formula & symmetry & theory & average volume per atom [Å³ per atom] \\
\hline
W$_{2}$CoZn$_{2}$O$_{8}$ & C2/c & PBE+U & 11.8 \\